silylated a-SiO₂ (OSiMe3: 2.1 nm⁻², OH: 2.1 nm⁻²), etch step (*O)3Si(OH) + HF(g) + H2O(g) → (*O)2SiF(OH) + *OH + H2O(g) (HF breaking the Si-O back bond, with H2O as the proton's relay), scission of the 1.61 Å bond at the Si with starting Si-O bonds of 1.60, 1.61, 1.62 and 1.65 Å, in-plane cell area 1.45 nm² | RPBE//r²SCAN+rVV10 (remark: r2SCAN+rVV10 missed its lab check on barriers; a higher saddle may lie on the way; a lower path may exist; one patch of a glass that a learned potential made; one site of one small amorphous model) | activation barrier (from the adsorbed state) 1.88 eV | transition-state energy (relative to the separated reactants) 1.31 eV